When GdScO$_3$ perovskite (epitaxial (111) film, 0% in-plane biaxial strain, P21/c symmetry, axes a$_{pc}$ ≤ b$_{pc}$ ≤ c$_{pc}$) is calculated with PBEsol (remark: the same calculation in PBEsol on the r2SCAN+rVV10 structure missed its lab check; functionals give different space groups), the optical permittivity along a is 4.66, the optical permittivity along b is 4.95 and the optical permittivity along c is 4.95.
We ran LDA on CaO:Sr (rock salt, 4 Sr_Ca in 16 f.u.) (one quasi-random cell, stress-free, space group Fmm2, pseudocubic axes a ≤ b ≤ c) (remark: the same calculation in PBEsol on the r2SCAN+rVV10 structure missed its lab check) and found that its optical permittivity along a is 3.89, its optical permittivity along b is 3.89 and its optical permittivity along c is 3.89.
When perovskite SrZrO3 with 1 Y for Zr and 1 interstitial H in 8 formula units (lowest arrangement found, stress-free, space group P1, pseudocubic axes a ≤ b ≤ c) is calculated with LDA (remark: the same calculation in PBEsol on the r2SCAN+rVV10 structure missed its lab check), the optical permittivity along a is 4.56, the optical permittivity along b is 4.47 and the optical permittivity along c is 4.58.
We ran PBEsol on anatase TiO2 with 1 Pb for Ti and 2 Ta for Ti in 16 formula units (lowest arrangement found, stress-free, space group P1, the ideal anatase cell's axes a ≤ b) (remark: the same calculation in PBEsol on the r2SCAN+rVV10 structure missed its lab check) and found that its optical permittivity along a is 6.29, its optical permittivity along b is 6.38 and its optical permittivity along c is 5.77.
We ran PBEsol on r²SCAN+rVV10 geometries on Ruddlesden-Popper Sr$_5$Ti$_4$O$_{13}$ with Sr-site Ca substitution (x = 2/2 per formula unit) (lowest arrangement found, stress-free, space group Cc, the ideal Ruddlesden-Popper cell's axes a ≤ b) (remark: this method missed its lab check) and found that its optical permittivity along a is 5.84, its optical permittivity along b is 5.84 and its optical permittivity along c is 5.66.